Crystal  Space group  Method  Relative change in cell volume on going from DFT to auxiliary-field QMC [%]
chalcopyrite AgAlSe2  I-42d  AFQMC on the volume (against r²SCAN)  -1.1